At the r2SCAN level, a freestanding (100) thin film (t = 1.75 nm) of cobalt monosilicide (P213, cubic) (32-atomic-layer slab, both sides Co/Si-terminated and cleaved 0.87 Å above the next Co/Si plane, top side covered by an ordered F overlayer (5.2 atoms nm⁻²), at 300 K, current parallel to the more conductive in-plane <100> axis, atomic-sphere projection) (remark: magnetic here, unlike the bulk, perhaps spuriously; functionals differ widely on its moments) shows a share of the ballistic conductance (layer 6 from the top, Si) of 0.2 %, a share of the ballistic conductance (layer 7 from the top, Si) of 0.4 %, a share of the ballistic conductance (layer 8 from the top, Co) of 5.3 %, a share of the ballistic conductance (layer 9 from the top, Co) of 4.5 %, a share of the ballistic conductance (layer 10 from the top, Si) of 0.2 % and a share of the ballistic conductance (layer 11 from the top, Si) of 0.2 %.